compound & space group & system & theory & result \\
\hline
Ni5Ga4As2 & Immm & (001) surface, slab: large & learned potential, on a structure that it relaxed and DFT didn't & ML-potential ΔE_ads(COOH) on the ML-relaxed, not DFT-relaxed, structure 0.13 eV \\
Fe8Mn3Si5 (110) surface & No. 221 & slab: large & learned potential, on a structure that it relaxed and DFT didn't & ML-potential ΔE_ads(COOH) on the ML-relaxed, not DFT-relaxed, structure -1.43 eV; ML-potential ΔE_ads(HCOO) on the ML-relaxed, not DFT-relaxed, structure -1.71 eV; ΔE_ads(COOH) − ΔE_ads(HCOO) predicted by a machine-learning force field (MLFF) on a structure relaxed by the MLFF rather than DFT 0.28 eV \\